First-principles data

At the PBEsol level, TiAl3-type InPd₃ (I4/mmm, No. 139) (remark: doubtful: the average over energy may be far from the value at the Fermi level itself, and can even change the other way) shows a density of states N(E) averaged over approximately E_F ± 0.4 eV of 0.584 states/eV per atom.